{"compound": "Zr-Ni-Zn-Al compound Zr2Ni4ZnAl", "space_group": "P-3m1", "method": "PET-OMat-S (machine-learned potential)", "remark": "without LO-TO splitting", "highest Γ-point phonon frequency [cm^-1]": 345}